First-principles data

Calculations on a neutral Ti vacancy in strontium titanium oxide (Amm2, orthorhombic) (30-atom supercell) with DFT (PBEsol) yield a net magnetic moment of the simulation cell (spin only) of 4 μB and a largest atomic spin magnetic moment of 0.414 μB.
With optB88-vdW, we obtain for neutral H in an interstitial position in R8 elemental silicon (R-3, rhombohedral) (32-atom supercell) (remark: doubtful) a net magnetic moment of the simulation cell (spin only) of 0.001 μB and a largest atomic spin magnetic moment of 0.000 μB.
Calculations on N substituting for O (site 3 of 3) in Ta2O5 (Cmmm) (10% N) with AM05 yield a net magnetic moment of the simulation cell (spin only) of 1 μB and a largest atomic spin magnetic moment of 0.445 μB.
Calculations on neutral In on the As site (site 2 of 2) in As2In5NP2 (Cm, monoclinic) (30-atom supercell) with RPBE (remark: doubtful) yield a net magnetic moment of the simulation cell (spin only) of 0.415 μB and a largest atomic spin magnetic moment of 0.057 μB.